DFT results

We ran r²SCAN on Zr3Pt3Zn2Al (Amm2, orthorhombic) and found that its states at the Fermi level per eV per atom of its element (Zr 4d) is 0.86, its states at the Fermi level per eV per atom of its element (Pt 5d) is 0.18, its states at the Fermi level per eV per atom of its element (Zn 3d) is 0.009 and its states at the Fermi level per eV per atom of its element (Al 3p) is 0.49.
We ran r²SCAN on Ti6C3P (P21/m) and found that its states at the Fermi level per eV per atom of its element (Ti 3d) is 0.60, its states at the Fermi level per eV per atom of its element (C 2p) is 0.060 and its states at the Fermi level per eV per atom of its element (P 3p) is 0.047.
When BaCrPdAs2 (I-4m2, tetragonal) is calculated with r²SCAN, the states at the Fermi level per eV per atom of its element (Ba 5d) is 0.25, the states at the Fermi level per eV per atom of its element (Cr 3d) is 1.06, the states at the Fermi level per eV per atom of its element (Pd 4d) is 0.58, the states at the Fermi level per eV per atom of its element (As 4s) is 0.011 and the states at the Fermi level per eV per atom of its element (As 4p) is 0.46.
When Pd8AuAl2 (C2/m) is calculated with r²SCAN, the states at the Fermi level per eV per atom of its element (Pd 4d) is 0.38, the states at the Fermi level per eV per atom of its element (Au 5d) is 0.14 and the states at the Fermi level per eV per atom of its element (Al 3p) is 0.27.
When LaAgAu2 (Fm-3m, cubic) is calculated with r²SCAN, the states at the Fermi level per eV per atom of its element (La 5d) is 0.74, the states at the Fermi level per eV per atom of its element (La 4f) is 0.079, the states at the Fermi level per eV per atom of its element (Ag 4d) is 0.027 and the states at the Fermi level per eV per atom of its element (Au 5d) is 0.033.
When BaMg2Au4Al (R-3m) is calculated with r²SCAN, the states at the Fermi level per eV per atom of its element (Ba 5d) is 0.85, the states at the Fermi level per eV per atom of its element (Au 5d) is 0.077 and the states at the Fermi level per eV per atom of its element (Al 3p) is 0.58.
When TiCoPtZn (F-43m, cubic) is calculated with r²SCAN, the states at the Fermi level per eV per atom of its element (Ti 3d) is 0.60, the states at the Fermi level per eV per atom of its element (Co 3d) is 0.22, the states at the Fermi level per eV per atom of its element (Pt 5d) is 0.14 and the states at the Fermi level per eV per atom of its element (Zn 3d) is 0.009.
When SrCo3As2 (P-1, triclinic) is calculated with r²SCAN, the states at the Fermi level per eV per atom of its element (Sr 4d) is 0.15, the states at the Fermi level per eV per atom of its element (Co 3d) is 0.60, the states at the Fermi level per eV per atom of its element (As 4s) is 0.018 and the states at the Fermi level per eV per atom of its element (As 4p) is 0.23.